{"formula": "TlCrGeTe3", "sg": "P21/m", "xc": "r²SCAN+rVV10", "band centre from the Fermi level (filled shells, Ge 4s) [eV]": -8.18, "electrons per atom (filled shells, Ge 4p)": 2.4, "electrons per atom (filled shells, Te 5s)": 1.8, "band centre from the Fermi level (filled shells, Te 5s) [eV]": -11.42, "electrons per atom (filled shells, Te 5p)": 4.3, "band centre from the Fermi level (filled shells, Te 5p) [eV]": -2.91}
{"formula": "InSbS2", "sg": "R-3m", "xc": "r²SCAN+rVV10", "band centre from the Fermi level (filled shells, Sb 5p) [eV]": -2.83, "electrons per atom (filled shells, S 3p)": 4.6, "band centre from the Fermi level (filled shells, S 3p) [eV]": -3.38}
{"formula": "Sc4AuGeC2", "sg": "P-6m2", "xc": "DFT (r2SCAN)", "band centre from the Fermi level (filled shells, Ge 4p) [eV]": -2.08, "electrons per atom (filled shells, C 2p)": 3.5, "band centre from the Fermi level (filled shells, C 2p) [eV]": -2.14}
{"formula": "Y4GeP3", "sg": "Pm-3m", "xc": "DFT (r2SCAN)", "band centre from the Fermi level (filled shells, P 3p) [eV]": -1.90}
{"formula": "Gd5Si3C", "sg": "P6_3/mcm", "xc": "DFT (r2SCAN)", "band centre from the Fermi level (filled shells, C 2p) [eV]": -1.53}
{"formula": "Y6SnP2Se3", "sg": "C2/m", "xc": "DFT (r2SCAN)", "band centre from the Fermi level (filled shells, P 3p) [eV]": -3.35, "electrons per atom (filled shells, Se 4p)": 4.7, "band centre from the Fermi level (filled shells, Se 4p) [eV]": -4.67}
{"formula": "La5Pb3As", "sg": "P6_3/mcm", "xc": "DFT (r2SCAN)", "band centre from the Fermi level (filled shells, Pb 6p) [eV]": -1.32, "electrons per atom (filled shells, As 4s)": 1.4, "band centre from the Fermi level (filled shells, As 4s) [eV]": -10.23, "electrons per atom (filled shells, As 4p)": 3.6, "band centre from the Fermi level (filled shells, As 4p) [eV]": -2.39}
{"formula": "CsCl-type ThBi", "xc": "r²SCAN+rVV10", "band centre from the Fermi level (filled shells, Bi 6p) [eV]": -2.47}
{"formula": "Ba3La4Te8", "sg": "C2/m", "xc": "r²SCAN+rVV10", "band centre from the Fermi level (filled shells, Te 5s) [eV]": -11.53, "electrons per atom (filled shells, Te 5p)": 4.8, "band centre from the Fermi level (filled shells, Te 5p) [eV]": -3.23}
{"formula": "RhInSb", "sg": "F-43m", "xc": "DFT (r2SCAN)", "band centre from the Fermi level (filled shells, Sb 5s) [eV]": -9.77, "electrons per atom (filled shells, Sb 5p)": 3.1, "band centre from the Fermi level (filled shells, Sb 5p) [eV]": -3.74}
{"formula": "UCr5P3", "sg": "P2_1/m", "xc": "DFT (r2SCAN)", "band centre from the Fermi level (filled shells, P 3p) [eV]": -4.83}
{"formula": "LaRh4Bi12", "sg": "Im-3", "xc": "r²SCAN+rVV10", "band centre from the Fermi level (filled shells, Bi 6s) [eV]": -11.25, "electrons per atom (filled shells, Bi 6p)": 3.1, "band centre from the Fermi level (filled shells, Bi 6p) [eV]": -3.16}
{"formula": "LaNiPdSbAs", "sg": "P4/nmm", "xc": "DFT (r2SCAN)", "band centre from the Fermi level (filled shells, As 4s) [eV]": -11.58, "electrons per atom (filled shells, As 4p)": 3.7, "band centre from the Fermi level (filled shells, As 4p) [eV]": -3.65}
{"formula": "filled skutterudite EuFe4Sb12", "xc": "DFT (r2SCAN)", "band centre from the Fermi level (filled shells, Sb 5s) [eV]": -9.35, "electrons per atom (filled shells, Sb 5p)": 3.3, "band centre from the Fermi level (filled shells, Sb 5p) [eV]": -3.13}
{"formula": "Ba2CaSn2Sb4", "sg": "C2/m", "xc": "r²SCAN+rVV10", "band centre from the Fermi level (filled shells, Sb 5s) [eV]": -9.50, "electrons per atom (filled shells, Sb 5p)": 4.0, "band centre from the Fermi level (filled shells, Sb 5p) [eV]": -2.78}
{"formula": "Rb2Pu2SnSe6", "sg": "C2/m", "xc": "r²SCAN+rVV10", "band centre from the Fermi level (filled shells, Sn 5s) [eV]": -7.93, "electrons per atom (filled shells, Sn 5p)": 1.9, "electrons per atom (filled shells, Se 4p)": 4.6, "band centre from the Fermi level (filled shells, Se 4p) [eV]": -2.50}
{"formula": "Ba2SnBiP", "sg": "P21/m", "xc": "r²SCAN+rVV10", "band centre from the Fermi level (filled shells, Bi 6s) [eV]": -10.88, "electrons per atom (filled shells, Bi 6p)": 4.0, "band centre from the Fermi level (filled shells, Bi 6p) [eV]": -2.06, "electrons per atom (filled shells, P 3p)": 4.6, "band centre from the Fermi level (filled shells, P 3p) [eV]": -2.12}
{"formula": "YbFe2P2", "sg": "I4/mmm", "xc": "DFT (r2SCAN)", "band centre from the Fermi level (filled shells, P 3p) [eV]": -5.01}
{"formula": "TiSnS3", "sg": "P2_1/m", "xc": "r²SCAN+rVV10", "band centre from the Fermi level (filled shells, S 3p) [eV]": -3.70}
{"formula": "La4Sb2AsSe", "sg": "P2/m", "xc": "r²SCAN+rVV10", "band centre from the Fermi level (filled shells, Se 4p) [eV]": -4.14}
{"formula": "LaBiSb", "sg": "Cmcm", "xc": "r²SCAN+rVV10", "band centre from the Fermi level (filled shells, Bi 6p) [eV]": -2.71, "electrons per atom (filled shells, Sb 5s)": 1.7, "band centre from the Fermi level (filled shells, Sb 5s) [eV]": -9.16, "electrons per atom (filled shells, Sb 5p)": 3.3, "band centre from the Fermi level (filled shells, Sb 5p) [eV]": -2.65}
{"formula": "GeSb4Te4", "sg": "P-3m1", "xc": "r²SCAN+rVV10", "band centre from the Fermi level (filled shells, Sb 5p) [eV]": -3.81, "electrons per atom (filled shells, Te 5s)": 1.8, "band centre from the Fermi level (filled shells, Te 5s) [eV]": -11.82, "electrons per atom (filled shells, Te 5p)": 4.2, "band centre from the Fermi level (filled shells, Te 5p) [eV]": -3.38}
{"formula": "CaSnSb2", "sg": "I4/mcm", "xc": "r²SCAN+rVV10", "band centre from the Fermi level (filled shells, Sb 5p) [eV]": -2.40}
{"formula": "Zr3GaC2", "sg": "P63/mmc", "xc": "DFT (r2SCAN)", "band centre from the Fermi level (filled shells, C 2p) [eV]": -2.94}